Simulation summary

amorphous AlF3, reaction Al* + 3 F* + 3 H2(g) → Al vacancy + AlH3(g) + 3 HF(g) at a top Al atom (originally bonded to 5 F), 1.39 nm² cell by HSE06-D3(BJ)//r²SCAN+rVV10 (remark: r2SCAN+rVV10 missed its lab check on which materials etch; one site of one small amorphous model) -> total reaction energy per atom removed 8.75 eV
fluorinated m-HfO$_{2}$(-111), F areal density 18.3 × 10¹⁴ cm⁻², reaction Hf* + 4 F* + H(Me2amd)(g) → Hf vacancy + HfF3(Me2amd)(g) + HF(g) (Me2amd = N,N'-dimethylacetamidinate) at a top Hf atom (originally bonded to already come out onto the surface, 6.3 Å from its site, and has 6 F), after surface restructuring, in a cell of 1.31 nm² by ωB97M-V//r²SCAN+rVV10 (remark: r2SCAN+rVV10 missed its lab check on which materials etch; the surface has many rebuilt forms, and lower ones may exist; the surface is metastable, as it has a lower form) -> total reaction energy per atom removed 3.09 eV
HfF$_{4}$ (amorphous), reaction Hf* + 4 F* + 2 CH4(g) → Hf vacancy + HfF2(CH3)2(g) + 2 HF(g) at a top Hf atom (originally bonded to 6 F), 1.39 nm² surface cell by HSE06-D3(BJ)//r²SCAN+rVV10 (remark: r2SCAN+rVV10 missed its lab check on which materials etch; one site of one small amorphous model) -> total reaction energy per atom removed 7.17 eV
bare a-Al$_{2}$O$_{3}$, reaction Al* + 3 HCl(g) + 2 PMe3(g) → Al vacancy holding 3 H + AlCl3(PMe3)2(g) at a top Al atom (originally bonded to 3 O), 1.11 nm² surface cell by RPBE//r²SCAN+rVV10 (remark: not checked against measurements; one patch of a glass that a learned potential made) -> total reaction energy per atom removed -3.33 eV
bulk HfF4 (C2/c), etch reaction HfF4(s) + 2 Hacac(g) → HfF2(acac)2(g) + 2 HF(g) by RPBE//r²SCAN+rVV10 (remark: only r2SCAN+rVV10 has a lab check's verdict) -> total reaction energy per atom removed 0.67 eV